Calculated properties

When BaIrRh2In4 (space group R-3m) is calculated with PET-OMAD-S (machine-learned potential), the compression modulus is 71 GPa.
We ran MACE-MPA-0 (machine-learned potential) on Au6Pt5 (space group Immm) (remark: doubtful: it relaxed to a cell whose proportions differ from the given one's by over 8%) and found that its compression modulus is 150 GPa.
When Mg2PbCl6 (space group P-31m) is calculated with HSE06 hybrid DFT, the compression modulus is 37 GPa.
When Rb3FeO4 (space group I4/mmm) is calculated with MACE-MPA-0 (machine-learned potential), the compression modulus is 27 GPa.